Simulation summary

The (100) surface of Fe3S (I-4) (ending in Fe over S and Fe) was studied in r²SCAN, where its surface energy equals 0.88 J/m2. Mg2Ge3O8 (110) (C2/m) (top layer O, then O and Mg) was studied in r²SCAN, where its surface energy equals 1.37 J/m2. Ba(BF4)3 (10-11) (P63/m) (top layer a half-occupied layer of F, then a half-occupied layer of F, F (out of BF), B (out of BF), a half-occupied layer of F, B, a half-occupied layer of F and 3 F) was studied in r²SCAN (remark: The work function lies outside the usual range, so it may be wrong), where its surface energy equals 0.10 J/m2. Within r²SCAN, Ti6Mn5Si (011) (Pmmn) (top layer Si, then 2 Ti) is found to have a surface energy of 2.09 J/m2.